Calculated properties

Crystal	Symmetry	Theory	Remark	Energy of mixing ΔE$_{mix}$ (reference states: Nb$_{5}$Ge and Ta$_{5}$Ge, both in space group Cmmm) [meV/atom]
Ta$_{2}$Nb$_{3}$Ge	No. 65	OFR2	doubtful: it includes the strain energy of another functional's geometry	-2.685
Ta$_{3}$Nb$_{2}$Ge	No. 65	LDA	doubtful: it includes the strain energy of another functional's geometry	5.509